{"compound": "F at the Ir(111)/TiN(111) coincidence interface with N-terminated TiN", "system": "lowest-energy site, one solute atom per 1.02 nm², 16:13 surface unit cell match, twist angle 13.9°, TiN strain 0.8% and 0.8%", "method": "r2SCAN meta-GGA", "remark": "an idealized interface, with no sites tried inside the TiN", "shortest F-Ir distance from the solute [Å]": 1.95, "shortest F-N distance from the solute [Å]": 2.31, "Bader charge of the F solute [e]": -0.63, "Voronoi volume of the F solute [Å³]": 19.9}